Relaxed structures from a DFT study of B on Si's site near the interface of SiO2 on Si3N4

They can include metastable forms and reference structures, such as a clean host or a free molecule. Learned potentials proposed many of the starting structures, and made any amorphous part.

A periodic cell (BH11N81O75Si96, net moment 1 μB), relaxed in r2SCAN:
264
Lattice="11.3 0 0 0 11.3 0 0.0291 0.0511 25.4063" pbc="T T T"
O 6.364 10.208 0.156
O 9.013 5.916 0.343
N 1.878 6.53 0.331
Si 6.93 8.691 0.266
Si 3.219 9.789 0.295
N 10.765 7.87 0.423
O 10.519 10.614 0.355
Si 9.576 2.198 0.648
O 11.048 2.841 0.845
O 5.033 6.021 0.787
N 4.238 8.469 0.832
N 1.69 9.308 0.866
Si 1.097 1.895 0.957
Si 6.113 4.845 1.04
Si 3.398 3.909 1.145
N 3.781 11.2 1.069
O 2.512 2.573 1.302
N 8.299 3.103 1.27
Si 5.514 10.968 1.268
Si 10.029 6.623 1.384
N 6.238 1.116 1.567
N 5.019 3.565 1.576
N 6.658 8.031 1.849
N 9.218 0.853 1.854
Si 1.534 6.134 1.93
Si 10.602 11.132 1.925
N 11.22 5.501 1.955
Si 7.742 1.626 2.083
N 0.68 0.88 2.242
N 2.713 4.951 2.295
N 7.105 5.31 2.393
Si 5.067 8.5 2.397
Si 5.461 2.244 2.635
Si 1.317 9.205 2.562
Si 8.034 3.923 2.766
N 5.225 10.144 2.808
Si 7.407 6.945 2.939
N 9.167 7.102 2.883
N 10.989 9.763 2.868
Si 3.75 11.074 2.859
H 10.285 9.037 2.957
N 1.491 7.548 3.053
N 7.012 2.622 3.376
Si 10.998 4.606 3.409
H 3.579 7.048 3.473
N 2.399 10.2 3.496
N 4.25 1.352 3.561
N 0.913 3.424 3.695
N 9.5 3.847 3.697
N 4.425 7.55 3.691
Si 0.72 1.703 3.827
Si 2.415 4.256 3.821
H 9.724 1.837 4.067
N 10.477 1.293 4.455
Si 9.674 6.706 4.52
N 11.179 5.981 4.61
N 6.842 7.378 4.576
N 2.445 5.684 4.704
Si 1.353 6.919 4.704
N 1.964 1.146 4.913
N 3.445 3.539 4.987
Si 3.526 1.879 5.093
N 8.453 5.541 5.101
Si 1.906 10.717 5.089
H 7.384 2.482 5.195
Si 5.257 7.22 5.154
Si 9.044 4.001 5.425
N 0.341 10.401 5.663
Si 10.295 0.301 5.776
N 9.288 7.763 5.84
N 8.065 2.698 5.934
Si 3.318 5 5.949
Si 7.804 6.832 5.916
N 4.88 5.673 6.013
N 1.861 7.695 6.201
N 3.087 10.136 6.225
H 10.893 4.942 6.331
N 8.934 10.669 6.266
H 5.569 10.675 6.39
N 10.201 4.258 6.618
N 5.082 8.276 6.559
N 4.192 1.531 6.664
Si 3.367 8.518 6.791
Si 9.312 9.07 6.888
Si 4.3 11.125 6.95
N 10.751 0.842 7.309
N 2.284 5.166 7.359
Si 5.806 5.264 7.424
N 7.023 6.543 7.394
Si 0.376 10.629 7.37
Si 7.483 2.476 7.533
N 6.078 3.535 7.636
Si 1.832 6.79 7.733
N 7.716 9.149 7.745
Si 8 10.885 7.746
N 6.814 0.857 7.908
Si 6.346 8.126 7.855
N 10.776 9.278 7.947
N 1.649 0.196 8.143
Si 4.689 2.543 8.075
Si 10.27 3.779 8.221
N 0.605 3.146 8.262
N 3.175 7.682 8.318
Si 0.548 1.482 8.407
N 8.941 2.701 8.49
Si 1.972 4.056 8.621
N 4.236 10.835 8.681
N 4.913 5.535 8.842
N 3.282 3.082 8.874
N 0.593 6.946 8.941
Si 5.681 0.362 9.229
N 8.894 11.161 9.19
Si 0.251 8.6 9.302
Si 4.307 7.008 9.439
Si 2.615 10.955 9.431
N 5.631 8.136 9.466
Si 9.418 1.461 9.59
N 10.235 4.844 9.568
H 5.283 4.973 9.601
N 5.115 1.852 9.7
N 1.71 9.538 9.871
N 11.104 1.265 9.972
H 9.364 4.857 10.078
N 1.718 4.82 10.159
Si 0.254 5.728 10.198
N 6.482 10.64 10.297
Si 3.585 2.288 10.413
N 2.434 0.982 10.666
Si 8.068 11.172 10.68
Si 5.88 9.131 10.846
N 10.913 8.682 10.893
N 8.452 1.575 10.986
N 3.871 6.486 11.034
H 8.805 7.045 11.034
Si 0.666 0.857 11.376
Si 2.934 5.012 11.351
Si 1.186 9.206 11.469
N 3.683 3.469 11.711
N 11.172 6.242 11.835
Si 9.98 7.535 11.768
O 7.055 8.733 11.934
N 4.477 9.17 11.912
N 8.718 10.749 12.239
Si 3.774 7.631 12.32
N 0.962 10.672 12.281
N 2.044 8.003 12.404
Si 9.095 1.165 12.499
N 10.798 1.593 12.603
O 2.236 5.401 12.781
O 5.622 4.73 12.945
Si 1.156 6.603 12.937
Si 7.452 9.928 13.011
N 6.103 11.055 13.038
Si 4.539 3.528 13.259
N 9.621 8.153 13.325
Si 4.621 10.242 13.316
H 10.193 8.97 13.525
O 3.276 11.13 13.527
O 5.419 2.232 13.594
O 8.056 1.63 13.685
N 4.666 7.045 13.759
Si 1.714 10.743 13.807
Si 6.018 5.952 13.932
O 7.47 6.737 13.917
Si 6.521 1.138 13.963
Si 0.129 1.883 14.143
O 1.211 3.074 14.203
O 0.842 6.871 14.519
Si 8.429 7.932 14.536
O 0.927 0.558 14.635
O 3.616 3.731 14.626
O 1.536 9.418 14.685
N 7.581 9.433 14.664
N 4.854 9.541 14.899
O 10.272 2.18 15.211
O 6.188 5.152 15.348
Si 4.527 7.913 15.251
Si 2.265 3.277 15.435
O 6.4 0.526 15.479
Si 1.539 8.01 15.464
Si 6.288 10.185 15.641
O 3.059 7.614 15.841
O 9.151 7.749 15.971
O 2.44 1.858 16.262
O 5.646 7.4 16.34
O 1.549 4.348 16.478
Si 6.34 5.967 16.735
Si 10.25 1.984 16.809
O 10.539 5.782 16.877
O 0.826 8.232 16.889
O 8.747 1.562 17.154
O 0.09 0.945 17.271
O 7.844 6.093 17.338
Si 9.326 6.779 17.252
O 6.134 9.962 17.251
Si 1.699 0.887 17.392
Si 0.241 4.643 17.439
O 1.987 10.564 17.506
O 10.597 3.35 17.567
O 5.486 5.148 17.797
Si 1.234 9.237 18.112
O 4.667 2.813 18.441
Si 7.968 1.791 18.542
O 7.272 3.255 18.614
Si 5.82 10.776 18.625
O 6.828 0.704 18.7
O 9.682 7.502 18.675
O 11.112 9.698 18.746
O 4.37 0.176 18.797
O 2.248 1.579 18.757
Si 5.8 3.922 18.788
O 0.646 5.037 18.942
Si 3.809 1.654 19.184
O 2.099 8.362 19.202
Si 9.99 8.846 19.551
O 9.053 1.481 19.693
O 8.569 9.585 19.75
O 6.031 9.826 19.927
O 5.741 4.613 20.242
O 3.813 6.508 20.277
Si 2.497 7.449 20.508
Si 0.742 4.95 20.553
O 3.889 2.092 20.737
Si 7.375 9.827 20.836
O 1.824 3.792 20.869
O 1.29 6.436 20.964
O 10.601 8.753 21.066
Si 8.945 0.982 21.228
Si 4.824 5.577 21.165
O 10.644 4.525 21.32
O 7.65 11.31 21.483
O 10.225 0.072 21.602
Si 3.123 3.206 21.631
O 2.887 8.469 21.718
O 8.888 2.408 22.008
O 7.299 8.679 21.976
O 4.007 4.493 22.063
O 5.765 6.527 22.054
Si 10.847 9.978 22.134
O 1.13 10.3 22.335
Si 10.016 3.498 22.45
O 2.665 2.353 22.916
O 11.226 2.511 22.889
Si 6.841 7.4 22.881
Si 2.197 9.242 22.949
O 8.119 6.464 23.252
O 10.148 9.503 23.509
Si 1.298 2.556 23.719
O 9.35 4.28 23.712
O 1.263 8.207 23.774
O 3.232 9.868 24.048
O 3.672 6.714 24.113
O 1.178 4.122 24.222
Si 8.352 5.35 24.421
N 6.191 7.857 24.401
H 9.406 1.733 24.702
O 1.284 1.389 24.85
B 2.858 5.916 24.902
O 6.92 4.788 24.988
O 3.223 4.59 25.059
Si 10.011 9.292 25.101
Si 4.783 7.297 25.157
Si 1.116 8.022 25.361
O 8.503 8.908 25.402

A periodic cell (BH11N81O75Si96, charge +1), relaxed in HSE06:
264
Lattice="11.3 0 0 0 11.3 0 0.0291 0.0511 25.4063" pbc="T T T"
O 6.249 10.114 0.136
Si 6.822 8.598 0.224
O 4.563 3.078 0.275
N 1.712 6.503 0.314
Si 3.187 9.697 0.316
O 10.417 10.579 0.334
O 8.959 5.914 0.365
N 10.669 7.873 0.399
Si 9.57 2.222 0.68
O 4.892 5.799 0.746
N 4.128 8.31 0.84
O 11.05 2.861 0.893
N 1.627 9.289 0.865
Si 6.145 4.81 1.045
Si 1.087 1.919 1.086
Si 3.312 3.808 1.083
N 3.743 11.109 1.101
N 8.252 3.089 1.299
Si 5.469 10.878 1.286
Si 9.974 6.623 1.401
N 6.23 1.008 1.623
N 5.083 3.459 1.638
O 2.461 2.548 1.655
N 9.209 0.86 1.834
N 6.584 7.917 1.8
Si 1.465 6.123 1.939
Si 10.549 11.092 1.902
N 11.157 5.487 1.978
Si 7.729 1.592 2.082
N 2.694 4.945 2.204
N 0.621 0.821 2.251
N 7.051 5.268 2.435
Si 5 8.382 2.381
Si 1.255 9.182 2.566
Si 5.48 2.067 2.753
Si 7.994 3.886 2.816
N 5.179 10.02 2.799
N 9.117 7.101 2.887
H 10.223 9.005 2.947
N 10.924 9.73 2.851
Si 3.718 10.966 2.892
Si 7.364 6.914 2.958
N 1.435 7.524 3.039
N 7.008 2.546 3.413
Si 10.946 4.602 3.448
H 3.586 6.867 3.478
N 2.34 10.15 3.514
N 4.262 1.212 3.631
N 0.851 3.406 3.691
N 9.453 3.832 3.735
Si 2.379 4.2 3.737
N 4.376 7.457 3.685
Si 0.661 1.678 3.846
H 9.689 1.892 4.135
N 10.418 1.278 4.458
Si 9.628 6.707 4.529
N 2.397 5.629 4.628
N 11.132 5.978 4.62
N 6.793 7.376 4.565
Si 1.325 6.885 4.69
N 1.922 1.123 4.895
N 3.427 3.5 4.901
Si 3.481 1.841 5.099
N 8.398 5.548 5.083
Si 1.853 10.695 5.104
H 7.376 2.458 5.218
Si 5.214 7.186 5.159
Si 8.996 4.021 5.465
N 0.286 10.4 5.669
Si 10.245 0.295 5.789
N 9.237 7.762 5.837
Si 3.271 4.96 5.891
Si 7.754 6.841 5.911
N 8.036 2.706 5.96
N 4.83 5.64 5.99
N 1.852 7.653 6.168
N 3.038 10.122 6.23
N 8.887 10.663 6.27
H 10.799 5.024 6.388
H 5.516 10.66 6.402
N 5.038 8.259 6.539
N 4.142 1.523 6.664
N 10.126 4.321 6.664
Si 3.33 8.5 6.78
Si 9.268 9.068 6.893
Si 4.247 11.117 6.962
N 10.7 0.836 7.319
N 2.249 5.133 7.309
Si 5.75 5.253 7.415
N 6.961 6.536 7.374
Si 0.322 10.626 7.381
Si 7.443 2.475 7.554
N 6.033 3.529 7.633
Si 1.81 6.758 7.711
N 7.667 9.14 7.729
Si 7.949 10.878 7.747
Si 6.298 8.12 7.846
N 6.766 0.855 7.903
N 10.735 9.263 7.94
N 1.605 0.195 8.129
Si 4.651 2.531 8.076
Si 10.225 3.784 8.25
N 0.558 3.145 8.253
N 3.139 7.663 8.299
Si 0.508 1.482 8.41
N 8.903 2.7 8.501
Si 1.937 4.049 8.601
N 4.188 10.833 8.684
N 4.867 5.53 8.832
N 3.239 3.068 8.86
N 0.564 6.927 8.909
Si 5.637 0.356 9.226
N 8.85 11.148 9.18
Si 0.228 8.581 9.286
Si 4.272 7.006 9.43
Si 2.568 10.958 9.423
N 5.59 8.138 9.453
Si 9.387 1.441 9.577
N 10.203 4.845 9.593
H 5.247 4.975 9.589
N 5.069 1.846 9.69
N 1.677 9.53 9.848
N 11.068 1.253 9.966
N 1.706 4.83 10.13
H 9.374 4.796 10.165
Si 0.236 5.728 10.191
N 6.445 10.637 10.285
Si 3.541 2.287 10.401
N 2.386 0.984 10.652
Si 8.029 11.168 10.675
Si 5.855 9.127 10.841
N 10.896 8.662 10.875
N 8.425 1.564 10.973
N 3.851 6.488 11.023
H 8.788 7.024 11.033
Si 2.916 5.015 11.331
Si 0.634 0.845 11.368
Si 1.163 9.196 11.451
N 3.661 3.47 11.688
N 11.163 6.24 11.828
Si 9.963 7.523 11.759
O 7.044 8.738 11.911
N 4.467 9.163 11.914
N 8.698 10.747 12.222
Si 3.757 7.63 12.312
N 0.944 10.661 12.263
N 2.03 8.004 12.387
Si 9.074 1.159 12.483
N 10.779 1.577 12.594
O 2.221 5.403 12.759
O 5.596 4.74 12.92
Si 1.147 6.606 12.925
Si 7.437 9.927 12.998
N 6.091 11.054 13.026
Si 4.526 3.529 13.231
N 9.607 8.158 13.307
Si 4.619 10.234 13.318
H 10.176 8.974 13.503
O 3.268 11.109 13.505
O 5.41 2.236 13.568
O 8.039 1.636 13.661
N 4.657 7.056 13.745
Si 1.709 10.732 13.783
Si 6.509 1.141 13.943
Si 6.007 5.961 13.901
O 7.454 6.75 13.884
Si 0.107 1.859 14.138
O 1.159 3.074 14.212
O 0.846 6.876 14.508
Si 8.414 7.936 14.512
O 0.944 0.558 14.613
O 3.591 3.724 14.583
N 7.575 9.438 14.649
O 1.525 9.415 14.667
N 4.862 9.553 14.91
O 10.243 2.095 15.215
Si 4.53 7.922 15.238
O 6.192 5.165 15.311
Si 2.249 3.286 15.404
O 6.402 0.537 15.46
Si 1.545 8.014 15.45
Si 6.303 10.2 15.643
O 3.063 7.623 15.823
O 9.127 7.749 15.948
O 2.45 1.884 16.249
O 5.652 7.411 16.322
O 1.556 4.376 16.437
Si 6.34 5.976 16.695
Si 10.281 1.969 16.816
O 10.533 5.81 16.862
O 0.851 8.247 16.884
Si 9.306 6.791 17.231
O 0.141 0.971 17.3
O 8.826 1.503 17.269
O 7.833 6.094 17.32
O 6.211 10.013 17.271
Si 1.744 0.905 17.383
Si 0.244 4.666 17.381
O 10.606 3.374 17.5
O 2.011 10.582 17.496
O 5.473 5.138 17.732
Si 1.249 9.263 18.094
O 4.719 2.826 18.479
O 7.318 3.293 18.543
Si 8.03 1.845 18.616
O 2.318 1.576 18.746
Si 5.853 3.948 18.733
O 9.648 7.522 18.652
O 11.125 9.688 18.745
Si 5.913 10.812 18.659
O 4.451 0.189 18.796
O 6.918 0.738 18.804
O 0.673 5.047 18.883
Si 3.868 1.648 19.184
O 2.133 8.426 19.198
Si 10.014 8.827 19.553
O 9.057 1.717 19.854
O 8.626 9.588 19.856
O 6.12 9.922 20.007
O 3.904 6.593 20.127
O 5.859 4.691 20.166
Si 2.57 7.475 20.444
Si 0.809 4.967 20.476
O 3.911 2.074 20.749
O 1.85 3.772 20.807
O 1.405 6.421 20.9
Si 7.454 9.927 20.931
Si 4.9 5.664 21.018
O 10.675 8.657 21.047
Si 9.179 1.02 21.299
O 10.722 4.594 21.283
O 10.397 11.28 21.449
Si 3.194 3.277 21.541
O 7.845 0.092 21.587
O 2.951 8.4 21.737
O 4.049 4.598 21.89
O 5.785 6.615 21.953
O 7.269 8.809 22.099
Si 10.918 9.897 22.089
O 9.56 2.287 22.253
O 1.19 10.228 22.332
Si 10.272 3.704 22.578
Si 6.785 7.463 22.873
Si 2.233 9.168 22.949
O 2.837 2.618 22.966
O 8.069 6.557 23.285
O 0.373 3.555 23.408
O 10.161 9.502 23.467
O 9.271 4.382 23.646
O 1.263 8.155 23.771
Si 1.725 3.003 24.007
O 3.244 9.774 24.075
O 3.542 6.396 24.151
Si 8.308 5.416 24.411
N 6.031 7.751 24.395
H 9.444 1.821 24.707
B 2.541 5.809 24.849
O 1.521 1.715 24.94
O 2.437 4.331 24.966
O 6.91 4.792 24.991
Si 9.905 9.273 25.043
Si 4.649 7.124 25.159
O 8.38 8.869 25.262
Si 1.019 8.039 25.353

A periodic cell (BH11N81O75Si96, net moment 1 μB), relaxed in HSE06:
264
Lattice="11.3 0 0 0 11.3 0 0.0291 0.0511 25.4063" pbc="T T T"
O 6.263 10.11 0.137
Si 6.821 8.588 0.236
N 1.746 6.404 0.332
Si 3.205 9.695 0.316
O 10.456 10.563 0.326
O 8.999 5.875 0.368
N 10.688 7.852 0.402
Si 9.637 2.274 0.709
O 4.994 5.908 0.846
N 4.143 8.32 0.858
N 1.658 9.221 0.872
O 11.061 2.994 1.025
Si 1.15 2.084 1.09
Si 6.126 4.782 1.085
N 3.759 11.12 1.089
N 8.277 3.093 1.28
Si 3.467 3.89 1.318
Si 5.493 10.894 1.283
Si 9.993 6.617 1.397
N 6.255 1.023 1.607
O 2.548 2.602 1.729
N 5.074 3.504 1.705
N 9.262 0.883 1.828
N 6.614 7.955 1.837
Si 10.615 11.136 1.869
N 11.236 5.549 1.984
Si 1.557 6.173 2.033
Si 7.761 1.591 2.059
N 0.678 0.892 2.201
N 2.743 5.012 2.381
N 7.107 5.271 2.434
Si 5.02 8.403 2.393
Si 1.292 9.199 2.578
Si 5.503 2.151 2.704
Si 8.027 3.882 2.797
N 10.975 9.78 2.845
N 5.193 10.046 2.804
N 9.145 7.097 2.888
H 10.26 9.067 2.934
Si 3.747 11.015 2.883
Si 7.385 6.91 2.953
N 1.48 7.565 3.113
N 7.064 2.535 3.399
Si 10.987 4.61 3.433
H 3.664 6.827 3.484
N 2.371 10.188 3.506
N 4.3 1.26 3.626
N 0.88 3.425 3.738
N 9.493 3.848 3.716
N 4.396 7.481 3.713
Si 0.709 1.688 3.823
Si 2.384 4.238 3.862
H 9.72 1.835 4.073
N 10.468 1.276 4.447
Si 9.652 6.707 4.524
N 11.161 5.991 4.617
N 6.827 7.367 4.583
N 2.401 5.657 4.76
Si 1.342 6.916 4.751
N 1.957 1.137 4.901
N 3.432 3.518 5.003
Si 3.525 1.854 5.102
N 8.442 5.544 5.107
Si 1.891 10.711 5.099
H 7.415 2.455 5.193
Si 5.248 7.196 5.172
Si 9.039 4.01 5.443
N 0.326 10.399 5.671
Si 10.285 0.298 5.776
N 9.27 7.766 5.839
N 8.065 2.704 5.948
Si 7.791 6.836 5.921
Si 3.311 4.979 5.975
N 4.871 5.654 6.026
N 1.852 7.692 6.232
N 3.075 10.13 6.231
N 8.923 10.669 6.268
H 10.867 4.975 6.354
H 5.555 10.658 6.416
N 10.184 4.285 6.64
N 5.067 8.265 6.561
N 4.179 1.521 6.678
Si 3.358 8.514 6.804
Si 9.297 9.072 6.888
Si 4.283 11.119 6.964
N 10.733 0.839 7.313
N 2.289 5.162 7.386
Si 5.8 5.258 7.434
N 7.008 6.542 7.395
Si 0.354 10.626 7.377
Si 7.474 2.477 7.54
N 6.068 3.53 7.645
N 7.698 9.149 7.731
Si 7.983 10.883 7.742
Si 1.839 6.784 7.758
N 6.798 0.858 7.907
Si 6.333 8.123 7.852
N 10.758 9.271 7.947
N 1.634 0.196 8.133
Si 4.681 2.534 8.081
Si 10.26 3.783 8.236
N 0.593 3.145 8.266
N 3.177 7.682 8.332
Si 0.536 1.482 8.405
N 8.933 2.704 8.495
Si 1.961 4.052 8.636
N 4.216 10.833 8.69
N 3.272 3.077 8.877
N 4.917 5.531 8.853
N 0.591 6.943 8.948
Si 5.665 0.359 9.226
N 8.879 11.153 9.18
Si 0.24 8.597 9.3
Si 4.311 7.004 9.442
Si 2.595 10.961 9.426
N 5.63 8.135 9.464
Si 9.413 1.449 9.573
N 10.227 4.849 9.579
H 5.285 4.971 9.612
N 5.098 1.846 9.7
N 1.692 9.542 9.859
N 11.092 1.254 9.962
H 9.374 4.83 10.117
N 1.71 4.819 10.166
Si 0.249 5.73 10.204
N 6.472 10.64 10.288
Si 3.569 2.287 10.41
N 2.411 0.986 10.657
Si 8.055 11.173 10.671
Si 5.877 9.132 10.841
N 10.908 8.676 10.89
N 8.447 1.57 10.969
N 3.869 6.483 11.03
H 8.804 7.034 11.041
Si 2.932 5.014 11.348
Si 0.655 0.85 11.364
Si 1.179 9.205 11.459
N 3.674 3.468 11.704
N 11.173 6.246 11.839
Si 9.978 7.533 11.77
O 7.059 8.742 11.917
N 4.481 9.164 11.906
N 8.712 10.754 12.224
Si 3.771 7.63 12.311
N 0.958 10.67 12.267
N 2.045 8.008 12.39
Si 9.089 1.165 12.481
N 10.794 1.585 12.585
O 2.239 5.413 12.775
O 5.606 4.738 12.923
Si 1.16 6.612 12.93
Si 7.447 9.936 12.997
N 6.097 11.059 13.022
Si 4.534 3.531 13.247
N 9.617 8.163 13.319
Si 4.625 10.235 13.307
H 10.188 8.976 13.521
O 3.278 11.118 13.504
O 5.419 2.24 13.583
O 8.046 1.635 13.659
N 4.663 7.05 13.745
Si 1.718 10.743 13.787
Si 6.517 1.141 13.945
Si 6.018 5.962 13.9
O 7.461 6.757 13.876
Si 0.124 1.876 14.125
O 1.185 3.082 14.191
O 0.847 6.887 14.508
Si 8.414 7.942 14.516
O 0.945 0.567 14.61
O 3.601 3.731 14.602
N 7.575 9.443 14.646
O 1.534 9.424 14.666
N 4.859 9.542 14.89
O 10.255 2.14 15.184
Si 4.528 7.914 15.236
O 6.218 5.16 15.303
Si 2.247 3.294 15.411
O 6.4 0.529 15.458
Si 1.544 8.024 15.453
Si 6.29 10.193 15.63
O 3.061 7.625 15.823
O 9.107 7.759 15.959
O 2.428 1.886 16.245
O 5.646 7.393 16.316
O 1.533 4.375 16.437
Si 6.34 5.96 16.697
Si 10.247 1.988 16.786
O 10.512 5.809 16.829
O 0.834 8.253 16.875
O 8.764 1.54 17.163
Si 9.3 6.79 17.236
O 6.149 9.975 17.242
O 0.099 0.978 17.269
O 7.827 6.093 17.331
Si 1.703 0.91 17.375
Si 0.217 4.671 17.384
O 10.576 3.378 17.495
O 1.971 10.589 17.482
O 5.47 5.103 17.708
Si 1.22 9.267 18.094
O 4.694 2.804 18.443
Si 7.988 1.79 18.547
O 7.292 3.251 18.578
Si 5.843 10.78 18.626
O 6.855 0.701 18.707
O 2.274 1.581 18.735
Si 5.825 3.922 18.736
O 9.656 7.514 18.654
O 11.087 9.697 18.725
O 4.392 0.175 18.783
O 0.609 5.074 18.879
Si 3.828 1.647 19.173
O 2.105 8.432 19.188
Si 9.982 8.84 19.548
O 9.062 1.514 19.712
O 8.565 9.559 19.809
O 6.049 9.856 19.946
O 5.808 4.694 20.147
O 3.848 6.588 20.162
Si 0.746 4.982 20.484
Si 2.515 7.481 20.456
O 3.884 2.089 20.721
O 1.839 3.823 20.741
O 1.318 6.457 20.878
Si 7.375 9.858 20.883
Si 4.853 5.645 21.038
O 10.628 8.737 21.046
Si 9.008 0.998 21.242
O 10.648 4.582 21.257
O 7.698 0.042 21.505
Si 3.136 3.272 21.534
O 10.272 0.055 21.584
O 2.89 8.44 21.719
O 4.032 4.563 21.902
O 9.053 2.399 22.049
O 5.76 6.579 21.968
O 7.232 8.75 22.058
Si 10.854 9.951 22.125
O 1.131 10.252 22.365
Si 10.076 3.6 22.457
O 2.695 2.579 22.892
Si 6.76 7.426 22.892
Si 2.189 9.184 22.957
O 0.057 2.858 23.058
O 8.049 6.526 23.304
O 10.114 9.472 23.48
O 9.286 4.362 23.652
Si 1.472 3.139 23.766
O 1.237 8.151 23.772
O 1.534 4.796 23.862
O 3.215 9.783 24.075
O 3.482 6.483 24.185
Si 8.304 5.376 24.427
N 6.022 7.752 24.407
B 2.543 5.439 24.65
H 9.605 1.85 24.736
O 1.5 2.006 24.944
O 6.903 4.77 25.018
Si 9.913 9.258 25.061
O 3.262 4.345 25.218
Si 4.624 7.101 25.17
Si 1.032 7.985 25.343
O 8.396 8.848 25.314
